Simulation summary

r2SCAN predicts that Pr5Ni19 in R-3m has a cell volume per atom of 14.4 Å³/atom.
r2SCAN+U predicts that NaEuCu$_{2}$F$_{8}$ in I422 has a cell volume per atom of 12.5 Å³/atom.
r2SCAN+rVV10 gives alpha-Rb$_{2}$Te a B/G of 2.37, a longitudinal sound velocity of 2.37 km s⁻¹, a speed of sound (transverse waves) of 1.23 km s⁻¹, a Debye velocity of 1.38 km s⁻¹, a Θ$_{D}$ of 116 K and a minimal lattice thermal conductivity (k$_{min}$) of 0.21 W/mK.
r2SCAN gives Na$_{2}$BePH in P2$_{1}$/m a splitting of the top two valence bands of 0.24 eV.
r2SCAN gives Hf$_{2}$CrPt$_{9}$ in P4/mmm a DOS(E$_{F}$) of 0.67 per eV per atom.
r2SCAN gives BaSrHfNbO$_{6}$ in F$\bar{4}$3m a net spin moment of 0.00 μB/atom.
r2SCAN predicts that La$_{8}$Zn$_{2}$Al in C2/m has a number of 5d electrons per lanthanum atom in filled states of 2.4, a barycentre of the filled part of the La 5d band referenced to the Fermi energy of -1.16 eV, a number of 4f electrons per lanthanum atom in filled states of 0.1, a barycentre of the filled part of the La 4f band referenced to the Fermi energy of -0.77 eV, a number of 3d electrons per zinc atom in filled states of 9.9 and a barycentre of the filled part of the Zn 3d band referenced to the Fermi energy of -7.17 eV.
r2SCAN+rVV10 gives Sn-119 Moessbauer spectrometry of Sn$_{5}$Se$_{4}$ in P2$_{1}$/c an average isomer shift relative to CaSnO$_{3}$ or SnO$_{2}$ of 2.90 mm/s.